Simulation summary

compound & case & theory & remark & min E_seg vs. substitutional solute in bulk CoSi (E_seg < 0: segregation favored) [eV] \\
\hline
aluminum substituting for cobalt at the B20 CoSi(001)–O-terminated α-quartz SiO2(0001) coincidence interface & area per solute 1.54 nm², supercell with 8:7 surface cells, rotation angle 0°, in-plane strains in SiO2 of 2.9% and 1.8% & RPBE & not checked against measurements; an idealized interface, with no sites tried inside the SiO2; the partner has distorted; the host has moments that may be an artifact; the interface was relaxed in a higher electronic state & -2.21 \\